## YbP (ytterbium monophosphide) in Fm-3m, No. 225
HSE06 hybrid DFT results
total magnetic moment per atom: 0.39 μ_B/atom

## Y5Pb3 in P6_3/mcm, No. 193
RPBE results
total magnetic moment per atom: 0.00 μ_B/atom

## cubic trivanadium silicide
DFT-LDA results
total magnetic moment per atom: 0.00 μ_B/atom

## Sr2(VO)3(SeO3)5 in Pnma, No. 62
HSEsol results
remark: in its own antiferromagnetic order
total magnetic moment per atom: 0.00 μ_B/atom

## Mn3Al2Si3O12 in Ia-3d, No. 230
vdW-DF2 results
remark: in its own antiferromagnetic order
total magnetic moment per atom: 0.00 μ_B/atom

## Pb2MnO4 in P-421c
AM05 results
remark: in its own antiferromagnetic order
total magnetic moment per atom: 0.00 μ_B/atom

## HfMo2 in Fd-3m, No. 227
PBE0 results
total magnetic moment per atom: 0.05 μ_B/atom

## BaMn2As2 (barium manganese arsenide) in I4/mmm, No. 139
AM05 results
remark: in its own antiferromagnetic order
total magnetic moment per atom: 0.00 μ_B/atom